{"compound": "tetragonal CaRuCoSi2", "space_group": "I-4m2, no. 119", "system": "(100)-oriented surface, 10.0-Å-thick slab", "method": "MS-B86bl", "density of states within about 0.2 eV of the Fermi energy [states/eV per atom]": 0.587}
{"compound": "orthorhombic HfCoSi", "space_group": "Pnma, no. 62", "system": "(010)-oriented surface, 9.5-Å-thick slab", "method": "vdW-DF-C09", "density of states within about 0.2 eV of the Fermi energy [states/eV per atom]": 0.813}
{"compound": "MgCu2In", "system": "(110) film, about 11 Å thick", "method": "BEEF-vdW", "density of states within about 0.2 eV of the Fermi energy [states/eV per atom]": 0.299}
{"compound": "ZrPtSi", "space_group": "P63mc", "system": "(10-10) surface, 7.3 Å film", "method": "r²SCAN", "density of states within about 0.2 eV of the Fermi energy [states/eV per atom]": 0.591}
{"compound": "Nb2CrMn", "space_group": "Fm-3m", "system": "(110) surface, 8.6 Å film", "method": "GGA-PBEsol", "density of states within about 0.2 eV of the Fermi energy [states/eV per atom]": 1.043, "spin polarisation in the vicinity of the Fermi level [%]": -4.22, "maximum site-projected spin moment [μ_B]": 1.456}
{"compound": "monoclinic Pd2Au8Al", "space_group": "C2/m, no. 12", "system": "(100)-oriented surface, 6.9-Å-thick slab", "method": "HSE", "density of states within about 0.2 eV of the Fermi energy [states/eV per atom]": 0.276}
{"compound": "tetragonal TiW4", "space_group": "I4/m, no. 87", "system": "(110)-oriented surface, 14.9-Å-thick slab", "method": "r²SCAN", "density of states within about 0.2 eV of the Fermi energy [states/eV per atom]": 0.734}
{"compound": "monoclinic Au4Ag5In", "space_group": "C2/m, no. 12", "system": "(100)-oriented surface, 14.5-Å-thick slab", "method": "r²SCAN", "density of states within about 0.2 eV of the Fermi energy [states/eV per atom]": 0.273}
{"compound": "tetragonal SrAg2GaS4", "space_group": "I-42m, no. 121", "system": "(100)-oriented surface, 10.1-Å-thick slab", "method": "GGA-PBEsol", "remark": "doubtful: the cells may differ in a second way, such as a distortion that only some of them made, so their differences needn't come from the stated change", "density of states within about 0.2 eV of the Fermi energy [states/eV per atom]": 0.420}
{"compound": "tin", "system": "(110)-oriented film, around 8 Å in thickness", "method": "GGA-PBEsol", "density of states within about 0.2 eV of the Fermi energy [states/eV per atom]": 0.528}
{"compound": "SrFeCoSi2", "system": "(100)-oriented film, thickness of about 12 Å, with substitution of the outermost Sr by Ca", "method": "r²SCAN", "remark": "doubtful", "density of states within about 0.2 eV of the Fermi energy [states/eV per atom]": 0.405, "spin polarisation in the vicinity of the Fermi level [%]": -14.01, "maximum site-projected spin moment [μ_B]": 2.188}
{"compound": "Ru2PtAg", "space_group": "R3m", "system": "(11-20) surface, 4.1 Å film", "method": "GGA-PBEsol", "density of states within about 0.2 eV of the Fermi energy [states/eV per atom]": 1.396}
{"compound": "LaY4Al2", "space_group": "R-3m", "system": "(10-11) surface, 13.5 Å film", "method": "GGA-PBEsol", "density of states within about 0.2 eV of the Fermi energy [states/eV per atom]": 1.477}
{"compound": "SrCaAu2Zn2", "space_group": "P-3m1", "system": "(11-20) surface, 6.8 Å film", "method": "HSE12s", "remark": "doubtful", "density of states within about 0.2 eV of the Fermi energy [states/eV per atom]": 0.543}
{"compound": "rhombohedral V4W", "space_group": "R-3m, no. 166", "method": "GGA-PBEsol", "density of states within about 0.2 eV of the Fermi energy [states/eV per atom]": 1.415, "G_VRH [GPa]": 55.19, "polycrystalline Young's modulus (Hill) [GPa]": 152.8, "elastic stiffness c11 [GPa]": 288.4, "elastic stiffness c12 [GPa]": 181.0, "elastic stiffness c13 [GPa]": 188.3}
{"compound": "Ti2Sn", "space_group": "Cmcm", "system": "(001) surface, 6.6 Å film", "method": "BEEF-vdW", "density of states within about 0.2 eV of the Fermi energy [states/eV per atom]": 1.841}